crystal; symmetry; functional; remark; mixing energy relative to SiSe and SiS in the Cmc21 structure [meV/atom]
Si4Se3S; P1; PET-OMAD-S (machine-learned potential); doubtful: it includes the strain energy of another functional's geometry; 2.872